Computed values

SiH2I2 adsorbed on Ru/Si-terminated CsCl-type RuSi(110) precovered with 2.1 tmm per nm², 0.97 nm² cell, tmm: trimethylenemethane by rev-vdW-DF2 (remark: the surface itself rearranges; the layer rearranges into a higher form than its reference, and a lower one may exist; it may split as it lands) -> shortest Si-Ru distance (adsorbate Si, surface Ru) 2.39 Å, shortest H-Ru distance (adsorbate H, surface Ru) 1.67 Å, intra-adsorbate I–Si bond length 2.54 Å, d_max(Si-H) within the adsorbate 1.79 Å